Computed values

crystal	symmetry	method	mean electron effective mass [m_e]
B3Al2Sb5	C2	r²SCAN	0.30